Calculated properties

Compound  System  Theory  Remark  Stable charge across the gap of Si [e]
O dangling bond (backed by one Si) near the interface of SiO2 on Si(110)  5.8 angstroms inside the SiO$_{2}$ (amorphous) from interface 1  HSE06 hybrid DFT  one site in one model; shallow levels aren't counted  -1